Formula, Space group, System, Theory, Density of states N(E) averaged over approximately E_F ± 0.4 eV [states/eV per atom]
BaRh2B2, "I4/mmm, No. 139", "neutral B self-interstitial (B_i), 25-atom cell", LAK, 0.326
L11 PtCu, R-3m, "Li substituting for Pt, 1 in 16", DFT (PBEsol), 0.515
LaAg5, "F-43m, No. 216", -, r2SCAN meta-GGA, 0.489
Sc2MoAl3, "R-3m, No. 166", -, HSEsol, 0.530